We ran DFT (PBEsol) on monoclinic ordered PtGe0.125Si0.875 (#6) and found that its density of states within about 0.4 eV of the Fermi energy is 0.258 states/eV per atom. When monoclinic BiInSb2Te6 (#8) is calculated with PBE+D3 (remark: doubtful), the density of states within about 0.2 eV of the Fermi energy is 0.062 states/eV per atom. When a neutral nitrogen-site vacancy (site 1 of 2) in orthorhombic MgSiN2 (#33) (supercell size: 32 atoms) is calculated with r2SCAN meta-GGA, the total spin moment per cell is 1 μB and the largest on-site spin moment is 0.071 μB. When bismuth at the molybdenum position in hexagonal MoNbSe4 (#187) (site fraction 1/4) is calculated with PBE+D3(BJ), the substitution energy E_sub is 4.21 eV. When a (0001) slab of trigonal YOF (film 18.8 angstroms in thickness) is calculated with LAK, the E_vac − E_VBM is 6.71 eV. We ran MACE-MPA-0 (machine-learned potential) on Hf2TaNbTi4O16 (Imm2) and found that its heat of formation is -3.21 eV/atom. We ran r2SCAN meta-GGA on a (001)-oriented film of CoNiGeSi (approximately 9 Å thick, indexed in the ordered unit cell, with Ru on the outermost Co sites) and found that its density of states within about 0.2 eV of the Fermi energy is 0.373 states/eV per atom. When monoclinic ordered In0.5Ga0.5As0.125P0.875 (#6) is calculated with revTPSS, the electron effective mass is 0.07 mₑ. When a neutral S interstitial in antifluorite Na2S (Fm-3m) (48-atom cell, S-rich) is calculated with MS2 (remark: doubtful: it includes the strain energy of another functional's geometry), the formation energy is 0.51 eV. When a neutral phosphorus-site vacancy in trigonal Al3PAs2 (#156) (relative to the pure elements, supercell of 24 atoms) is calculated with MACE-MPA-0+D3(BJ) (machine-learned potential), the formation energy is 3.57 eV. When a neutral silicon-site vacancy (site 5 of 7) in monoclinic ordered Ge0.125Si0.875 (#6) (supercell size: 32 atoms) is calculated with DFT (PBEsol) (remark: doubtful), the total spin moment per cell is 0.361 μB and the largest on-site spin moment is 0.029 μB. When tetragonal Cs2PbSnI6 (#123) is calculated with DFT (PBEsol) (remark: doubtful: it includes the strain energy of another functional's geometry), the heat of formation is -1.12 eV/atom. We ran optB88-vdW on a neutral tungsten-on-selenium antisite defect in trigonal NbWS3Se (#156) (supercell size: 24 atoms) (remark: doubtful: the average over energy may be far from the value at the Fermi level itself, and can even change the other way) and found that its density of states within about 0.4 eV of the Fermi energy is 0.459 states/eV per atom. We ran HSE06@PBE on Na2ZnGeO4 (C2221) and found that its calculated band gap is 4.49 eV. We ran HSE06@PBE on a (10-10) slab of hexagonal AgCl (#186) (film 7.3 angstroms in thickness) and found that its E_vac − E_VBM is 7.24 eV. In the lab, AgCl (Fm-3m) shows an ionisation energy of 7.55 eV (UPS). We ran DFT (PBEsol) on the (10-10) surface of TiNbC2 (R-3m) (4.5 Å film) and found that its E_vac − EF is 4.17 eV. When a (11-20) slab of hexagonal BeZrB (#187) (film 6.8 angstroms in thickness) is calculated with r2SCAN meta-GGA, the E_vac − EF is 3.57 eV. We ran optB88-vdW on a (10-11) slab of rhombohedral GeBi2Se2Te2 (#166) (film 10.7 angstroms in thickness) (remark: doubtful) and found that its density of states within about 0.2 eV of the Fermi energy is 0.200 states/eV per atom. We ran DFT (PBE) on a (111) slab of cubic La3Ga (#221) (film 11.4 angstroms in thickness) and found that its specific surface energy is 0.71 J/m². We ran RPBE on rhombohedral Au2In3Sn (#160) and found that its density of states within about 0.4 eV of the Fermi energy is 0.361 states/eV per atom. We ran rev-vdW-DF2 on Ta substituting for Ti (11-fold site) in Ti (P6/mmm) (1 in 36) and found that its density of states within about 0.4 eV of the Fermi energy is 1.079 states/eV per atom. We ran LDA (VWN) on tetragonal Mn2FeCoNi12 (#139) and found that its density of states within about 0.4 eV of the Fermi energy is 1.135 states/eV per atom, its electron spin polarization in an energy window around EF is -27.76 % and its largest on-site spin moment is 3.022 μB. We ran DFT (PBEsol) on triclinic ordered Sr0.5Ca0.5MgO4 (#2) (remark: doubtful) and found that its electron effective mass is 1.65 mₑ. When monoclinic ordered RuSbTe0.5S0.5 (#4) is calculated with DFT (PBE), the Debye temperature derived from elastic moduli is 366.2 K. We ran DFT (PBEsol) on rhombohedral MgCaO2 (#166) and found that its heat of formation is -2.85 eV/atom. We ran r2SCAN+D3(BJ) on Bi3SbS2Te3Se (Cm) and found that its mean atomic volume is 30.5 Å^3/atom. We ran PET-MAD-S 1.6+D3(BJ) (machine-learned potential) on a two-dimensional structure of rhombohedral ordered In0.5Ga0.5O (#160) (thickness of 3 layers) and found that its cleavage energy is 0.62 J/m². We ran r2SCAN+D3(BJ) on a sheet of 1T-TiSe2 (P-3m1) (4 layers) and found that its mean nearest-neighbour distance is 2.547 angstrom, its geometric thickness (center to center of the outermost atoms) is 21.23 angstrom and its mean interlayer distance is 6.059 angstrom. We ran DFT (PBEsol) on NiMg (Pm-3m) and found that its density of states within about 0.4 eV of the Fermi energy is 0.482 states/eV per atom. When a (010) slab of monoclinic ordered Sr0.25Ca0.75O (#12) (film 6.9 angstroms in thickness) is calculated with HSE06@PBE, the calculated band gap is 3.53 eV. We ran DFT (PBE) on orthorhombic Sn3ZnO4 (#65) and found that its density of states within about 0.4 eV of the Fermi energy is 0.229 states/eV per atom. When orthorhombic PtNiGeSi (#31) is calculated with revTPSS (remark: doubtful: it includes the strain energy of another functional's geometry), the heat of formation is -0.52 eV/atom.